First-principles data

amorphous HfO2/monolayer MoS2 stack, S atom (bonded to 3 Mo at 2.35 to 2.37 Å; 3.1 Å from the defect's centre; 1.5 Å into the monolayer MoS2 from the other interface) at an S vacancy (charge -1; spin moment 1 μB; 1.5 Å into the monolayer MoS2 from the interface) in a stack; PBEsol ΔSCF on HSE06+D3(BJ) geometries (remark: atoms' shifts narrowly missed their lab check; one small model of the interface; the mean of any spin-split line); core-level S 2p binding-energy shift (relative to the same atom without the defect) -0.46 eV
zinc-blende ZnS, V_S-Na_Zn associate, charge -1, atom: S with 3 Zn at 2.28 Å and 1 Na at 2.63 Å, 2.6 Å from the defect; PBEsol ΔSCF on r2SCAN geometries (remark: such values missed their lab check, which had only other elements); core-level S 2p binding-energy shift (relative to the perfect crystal) -0.93 eV
2H-WS2 in P63/mmc, Cl on S's site next to Ta on W's site, 2H polytype, at the measured lattice, charge 0, atom: S with 2 W at 2.41 Å and 1 Ta at 2.43 Å, 2.4 Å from the defect; r2SCAN ΔSCF (remark: such values missed their lab check, which had only other elements); core-level S 2p binding-energy shift (relative to the perfect crystal) -0.25 eV; initial-state part of the S 2p shift (relative to the perfect crystal) -0.29 eV; final-state (screening) part of the S 2p shift (relative to the perfect crystal) 0.04 eV
zinc-blende GaAs in F-43m, S_As-Cu_Ga associate, charge -1, atom: S with 1 Cu at 2.35 Å and 3 Ga at 2.42 Å, part of the defect; r2SCAN ΔSCF (remark: such values missed their lab check, which had only other elements; one k-point can split like atoms by about 0.3 eV); core-level S 2p binding-energy shift (relative to S on As's site at charge +1) -0.62 eV; initial-state part of the S 2p shift (relative to S on As's site at charge +1) -0.71 eV; final-state (screening) part of the S 2p shift (relative to S on As's site at charge +1) 0.09 eV
cubic diamond (C), S_C-Be_C associate, charge 0, atom: S with 3 C at 1.70 to 1.71 Å and 1 Be at 1.76 Å, part of the defect; PBEsol ΔSCF on r2SCAN geometries (remark: such values missed their lab check, which had only other elements; one k-point can split like atoms by about 0.3 eV); core-level S 2p binding-energy shift (relative to S on C's site at charge +2) -3.60 eV
m-HfO2, Sc_Hf-S_O associate, charge +3, on the O site with 3 Hf at 2.04 to 2.14 Å, atom: S with 2 O at 1.64 to 1.65 Å, 1 Sc at 2.48 Å and 4 Hf at 2.64 to 3.14 Å, part of the defect; r2SCAN ΔSCF (remark: such values missed their lab check, which had only other elements); core-level S 2p binding-energy shift (relative to S on O's site at charge 0) 5.54 eV; initial-state part of the S 2p shift (relative to S on O's site at charge 0) 5.33 eV; final-state (screening) part of the S 2p shift (relative to S on O's site at charge 0) 0.21 eV
amorphous SiO2/monolayer MoS2 stack, S atom (bonded to 3 Mo at 2.35 to 2.36 Å; 1.0 Å from the defect's centre; 1.6 Å into the monolayer MoS2 from the interface) at an S vacancy (charge 0; 1.5 Å into the monolayer MoS2 from the interface) in a stack; r2SCAN ΔSCF on HSE06+D3(BJ) geometries (remark: atoms' shifts narrowly missed their lab check; one small model of the interface; includes a wider rearrangement of the stack; atoms move off their sites); core-level S 2p binding-energy shift (relative to the mean line inside the monolayer MoS2 without the defect) -0.10 eV
2H-MoS2 in P63/mmc, Re_Mo, 2H polytype, at the measured lattice, charge +1, atom: S with 1 Re at 2.38 Å and 2 Mo at 2.40 Å, 2.4 Å from the defect; PBEsol ΔSCF on r2SCAN geometries (remark: such values missed their lab check, which had only other elements); core-level S 2p binding-energy shift (relative to the perfect crystal) 0.68 eV
wurtzite AlN in P63mc, Li on Al's site next to S on N's site, charge -1, atom: S with 1 Li at 2.18 Å and 3 Al at 2.18 to 2.21 Å, part of the defect; HSE06 ΔSCF on r2SCAN geometries (remark: such values missed their lab check, which had only other elements); core-level S 2p binding-energy shift (relative to S on N's site at charge +1) -1.63 eV
zinc-blende BN, S_N-Mg_B associate, charge 0, atom: S with 3 B at 1.78 Å and 1 Mg at 2.16 Å, part of the defect; r2SCAN ΔSCF (remark: such values missed their lab check, which had only other elements); core-level S 2p binding-energy shift (relative to S on N's site at charge +1) -1.78 eV; initial-state part of the S 2p shift (relative to S on N's site at charge +1) -1.91 eV; final-state (screening) part of the S 2p shift (relative to S on N's site at charge +1) 0.13 eV